Formula & Symmetry & Case & experimental value & Functional & Remark & Result \\
\hline
anti-rutile Ti$_2$N & - & - & - & WC & - & D(E) averaged from about 0.2 eV below to about 0.2 eV above E$_F$ 0.499 states/eV per atom \\
gold bismuth selenide Au$_3$BiSe$_4$ & C2/m, No. 12 & - & - & OFR2 & - & D(E) averaged from about 0.2 eV below to about 0.2 eV above E$_F$ 0.277 states/eV per atom \\
lanthanum indium aluminum germanide LaInAlGe$_2$ & P3m1, No. 156 & with the lattice vectors of SrInAlGe$_2$ & - & WC & - & D(E) averaged from about 0.2 eV below to about 0.2 eV above E$_F$ 0.467 states/eV per atom \\
MgLaCo2P2 & P-3m1 & - & - & DFT (PBEsol) & - & D(E) averaged from about 0.2 eV below to about 0.2 eV above E$_F$ 0.590 states/eV per atom; Voigt–Reuss–Hill shear modulus 76.03 GPa; VRH Young's modulus 190.7 GPa; single-crystal elastic constant C11 237.6 GPa; single-crystal elastic constant C12 80.86 GPa; single-crystal elastic constant C13 76.38 GPa \\
TiSiP$_2$ & Pm, No. 6 & - & - & rVV10 & - & D(E) averaged from about 0.2 eV below to about 0.2 eV above E$_F$ 0.070 states/eV per atom \\
MAX-phase Ti$_2$GaN & - & - & - & r²SCAN-L & - & D(E) averaged from about 0.2 eV below to about 0.2 eV above E$_F$ 0.422 states/eV per atom \\
TiFeNiAl intermetallic & F$\bar{4}$3m, No. 216 & +4.5% equibiaxial strain in (001) & - & DFT (LDA) & - & D(E) averaged from about 0.2 eV below to about 0.2 eV above E$_F$ 0.684 states/eV per atom; mean carrier speed at the Fermi energy 3.069 10⁵ m/s; maximum local spin moment 0.000 μB; strain energy 34.71 meV atom⁻¹; half-trace of the in-plane stress tensor (compression negative) 11.89 GPa \\
Mo2CuAl & P4/mmm & - & - & SOGGA11 & - & D(E) averaged from about 0.2 eV below to about 0.2 eV above E$_F$ 0.499 states/eV per atom; mean carrier speed at the Fermi energy 5.631 10⁵ m/s \\
ZrSeTe & C2/m, No. 12 & +1.6% strain along [100], no Poisson relaxation & - & rVV10 & - & D(E) averaged from about 0.2 eV below to about 0.2 eV above E$_F$ 0.165 states/eV per atom; strain energy 0.890 meV atom⁻¹; uniaxial stress (tension positive) 0.592 GPa \\
Mg$_2$Y$_3$Zn intermetallic & P$\bar{3}$m1, No. 164 & - & - & LDA (VWN)+SOC & - & D(E) averaged from about 0.2 eV below to about 0.2 eV above E$_F$ 1.222 states/eV per atom \\
DyIrSi3 & I4mm & +2% uniaxial strain along [100] & unstrained DyIrSi3 (I4mm): ordered moment = 8.7 μB (for Dy, average moment, incommensurate modulated structure, 161Dy Mossbauer) & MVS & doubtful: the cells may be in different spin or electronic states, so their differences needn't come from the stated change & D(E) averaged from about 0.2 eV below to about 0.2 eV above E$_F$ 0.725 states/eV per atom; spin polarization near E$_F$ -68.72 %; maximum local spin moment 4.841 μB \\
MoPtS$_2$Se$_2$ & P$\bar{6}$m2, No. 187 & - & - & HSE06+D3(BJ) & - & D(E) averaged from about 0.2 eV below to about 0.2 eV above E$_F$ 0.356 states/eV per atom \\